First-principles data

K$_2$C$_2$O$_4$·H$_2$O in C2/c, monoclinic was studied in derived from HSE06, and from the study of self-trapping (r2SCAN+rVV10, with the carrier's self-interaction removed), with any spin-orbit correction, where its calculated band gap, with any spin-orbit shift, less the depth of the self-trapped hole's level equals 2.08 eV.

Within r²SCAN, HfB$_2$O$_5$ in P2$_1$/c, monoclinic is found to have a hole self-trapping energy of 0.72 eV and a depth of the self-trapped hole's level of 1.90 eV.

Within HSE06, In2Ga3AlAs6 in P1 is found to have a calculated band gap of 1.24 eV.

Within HSE06, MgP$_2$H$_4$ in I-42d, tetragonal is found to have a calculated least direct gap of 4.35 eV and a density of 0.97 g/cm³.

CsRbInAlSe$_4$ in P4/nbm, tetragonal was studied in r2SCAN+rVV10, where its formation energy equals -1.22 eV per atom.

Within RPBE, a (151)-oriented surface of Pt$_3$Si in Cmcm, orthorhombic is found to have an adsorption energy of O by RPBE of 0.61 eV.

Within r²SCAN, Hf2Au2N in P-3m1 is found to have a density of 15.42 g/cm³, an energy above competing phases of 161 meV/atom, a cohesive energy of 5.84 eV/atom and a states at Fermi level of 0.68 per eV per atom.

Within DD-r2SCANH with spin-orbit coupling, YGaF6 in R-3 is found to have an excess of the least direct gap over the band gap by DD-r2SCANH of 0.05 eV.

SnRuTe in P2$_1$/c, monoclinic was studied in r2SCAN+rVV10, where its shear modulus equals 78 GPa and its Young's modulus equals 192 GPa.

CaO in Cmcm, orthorhombic was studied in r²SCAN, where its formation energy equals -3.12 eV per atom. In the lab, CaO (cubic, Fm-3m) shows a formation enthalpy of -151.9 kcal/mol.

Within r²SCAN, the (0001) surface of ZnMoN2 in R3m (remark: may be polar) is found to have a surface energy of 1.65 J/m².

Ba$_2$Sr$_3$O(O$_2$)$_4$ in C2/m, monoclinic was studied in HSE06, where its calculated least direct gap equals 4.17 eV and its calculated band gap with spin-orbit coupling equals 4.16 eV.

Within r²SCAN, SnTaO$_3$ in C2, monoclinic is found to have a net magnetic moment of 0.00 μB per atom.

Within r²SCAN, Ag3GdIr3LiO32S8 in C2 is found to have a calculated band gap of 2.10 eV.

LiNbSiO$_5$ in Cmme, orthorhombic was studied in PBEsol, where its volume equals 11.5 Å³ per atom.

Within r²SCAN, Pt$_2$ZnGa in P4/mmm, tetragonal is found to have a density of 15.10 g/cm³, an energy above competing phases of 76 meV/atom, a cohesive energy of 4.51 eV/atom and a states at Fermi level of 0.23 per eV per atom.

Bi$_4$AuMo$_2$ReO$_{16}$ in P1, triclinic was studied in r²SCAN, where its density equals 7.98 g/cm³, its energy above competing phases equals 32 meV/atom and its cohesive energy equals 4.80 eV/atom.

Rb2GdScO4 in P2/m (gap: HSE06, wavelength: 589, thickness: 500) was studied in r2SCAN+rVV10 with independent particles and HSE06's gap, at long wavelengths, where its long-wave refractive index by independent particles equals 1.88 and its long-wave birefringence by independent particles equals 0.078.

The (10-11) surface of Y5Ge3 in P63/mcm was studied in r2SCAN+rVV10, where its work function equals 3.15 eV.

Na$_2$SrC$_3$ in I4/mmm, tetragonal (face: (0 0 1)) was studied in a learned potential, on slabs that it relaxed and DFT didn't, where its mean surface energy of the equilibrium shape, from slabs that a learned potential relaxed and DFT didn't equals 0.69 J/m², its share of the equilibrium shape on its main form of face, from slabs that a learned potential relaxed and DFT didn't equals 47 %, its flatness of the equilibrium shape, from slabs that a learned potential relaxed and DFT didn't equals 1, its elongation of the equilibrium shape, from slabs that a learned potential relaxed and DFT didn't equals 1.04, its sphericity of the equilibrium shape, from slabs that a learned potential relaxed and DFT didn't equals 0.94 and its share of the equilibrium shape on {001}, from slabs that a learned potential relaxed and DFT didn't equals 21 %.

BaSr$_2$Mg$_2$Cu$_2$P$_4$ in P-3, trigonal was studied in the study of doping limits (r2SCAN, against HSE06's band edges), where its p-type doping limit above the valence-band top equals -0.89 eV and its n-type doping limit below the conduction-band bottom equals 0.32 eV.

Within HSE06, Sr$_2$TeF$_2$ in P-3m1, trigonal is found to have a calculated band gap of 2.57 eV.

CrSiTeO8 in P21/c was studied in HSE06, where its calculated least direct gap equals 3.70 eV and its calculated band gap with spin-orbit coupling equals 3.63 eV.

Within r²SCAN, the (110) surface of LiRhCdSn in F-43m (remark: on (110), nearest to Rh) is found to have a barrier to splitting gaseous H2 in r2SCAN of 0.11 eV.